1. Ge(100)-(2×1), with one H on each dimer atom, reaction Ge-H* + ZrCl4 → Ge-ZrCl3* + HCl (ligand exchange on a hydrogen-ended surface), 1.28 nm² cell: RPBE//r²SCAN+rVV10 (remark: not checked against measurements) adsorption energy prior to reaction, negative for binding 0.51 eV, energy of the separated products relative to the separated reactants 1.47 eV, ΔE_rxn from the separated reactants to the adsorbed products, prior to desorption 1.63 eV, energy needed to release the adsorbed product into the gas phase -0.15 eV
2. Ni substituting for Cu at the Σ5 (310)[001] symmetric tilt grain boundary in fcc Cu, one Ni atom per 0.20 nm² of boundary, pulled along its normal at 0 K with the lateral lattice held, 40-site bicrystal 3.6 Å across at its narrowest with boundaries 12 Å apart, strain counted from the clean bicrystal's length, tension positive: r²SCAN (remark: the boundary hardly binds this guest, so it's unlikely to reach this coverage) normal component of stress at 0% extension 1.5 GPa, normal component of stress at 3% extension 6.7 GPa, normal component of stress at 6% extension 10.5 GPa, normal component of stress at 9% extension 13.4 GPa, normal component of stress at 12% extension 15.7 GPa, normal component of stress at 15% extension 16.6 GPa
3. the reaction 22 HfSi(s) + Hf(CH3)2Cp2(g) → 11 HfSi2(s) + 12 HfC(s) + 8 H2(g): optB88-vdW//rev-vdW-DF2 (remark: this method missed its lab check, putting depositions too far uphill) reaction energy (electronic) -7.39 eV, Gibbs free energy of reaction at 200 °C and 1 bar partial pressure of each gas -13.08 eV, Gibbs free energy of reaction at 300 °C and 1 bar partial pressure of each gas -13.83 eV, Gibbs free energy of reaction at 400 °C and 1 bar partial pressure of each gas -14.63 eV
4. O atom in an interstitial position near the boundary between monoclinic HfO2(001) and amorphous SiO2, distance to interface 1 = 5.5 Å, in a-SiO2, CN(O) = 1 at q = +2, CN(Si) = 2 at q = -2: HSE06 (remark: one site in one model; a metastable level; includes a wider rearrangement of the stack; not converged with the cell's size; its depth differs with its charge; this method missed its lab check; includes rebonding) optical level for charge -1 to -2, above the valence-band maximum of monoclinic HfO2 4.78 eV, Franck-Condon relaxation energy in charge state -2 after the vertical transition from -1 4.16 eV, mass-weighted distortion ΔQ (-1/-2) 17.2 amu^½ Å
5. bare wurtzite ZnO(10-10), ordered monolayer of the alcohol C10H5F17O (R-OH → RO* + H*, R = 1H,1H,2H,2H-perfluorodecyl, H* on a surface anion), 1.99 molecules per nm², 1 per cell: rev-vdW-DF2 (remark: not checked against measurements) per-molecule reaction energy ΔE_r (from the uncoated surface and gaseous reactant, ΔE_r < 0 favorable) -2.05 eV, area-normalized reaction energy with respect to the uncoated substrate and the vapor (negative values favorable) -4.1 eV/nm²
6. (Al, F) co-substituted perovskite BaZrO3 (1 Al on Zr sites and 1 F on O sites per 8 formula units), stress-free P4 cell, most stable ordering found, pseudocubic frame with a ≤ b ≤ c: LDA (remark: the same calculation in PBEsol on the r2SCAN+rVV10 structure missed its lab check; its symmetry isn't settled) clamped-ion permittivity ε_∞,a 4.77, clamped-ion permittivity along the b axis 4.77, ε_∞ along c 4.77
7. α-quartz SiO2(0001) with 9.7 geminal silanols per nm², after adding 2.8 HF per nm², one impact of a neutral 25 eV Ar atom, θ_i = 0°, aimed at a spot 0.1 Å from the highest-lying Si atom, trajectory line 1.57 Å from H lying 1.6 Å above the top and 1.78 Å from O lying 1.6 Å above the top, T = 0 K, depth counted down from the host's highest atom, negative above it: r²SCAN molecular dynamics (remark: the total energy wasn't well conserved; one trajectory, not a mean) PE gain (t = 37.1 fs) 9.47 eV, PE gain (t = 40.1 fs) 9.65 eV, PE gain (t = 99.8 fs) 13.31 eV, PE gain (t = 196.9 fs) 9.90 eV, PE gain (t = 258.3 fs) 8.92 eV, PE gain (t = 351.9 fs) 7.69 eV
8. wurtzite AlN in P63mc, Si on Al's site next to a vacancy of N, net spin 1 μB at charge +1 and 0 μB at charge 0: HSE06 + one-dimensional multiphonon theory (remark: other routes probably dominate; depends on where the coupling is taken; such values missed their lab check badly, and real capture can be far faster) direct multiphonon-emission cross section for conduction-band electron capture at 300 K, q = +1 6.3e-19 cm², direct multiphonon-emission cross section for conduction-band electron capture at 150 K, q = +1 5.7e-19 cm², direct multiphonon-emission cross section for conduction-band electron capture at 450 K, q = +1 1.1e-18 cm², electron capture coefficient C_n at 300 K by direct multiphonon capture, initial charge state +1 1.3e-11 cm³/s, E_σ for electron capture near 300 K, initial charge state q = +1 0.02 eV